r²SCAN run on Ba2SrPt7B2 (C2/m) finished: density of states within about 0.4 eV of the Fermi level = 0.233 states/eV per atom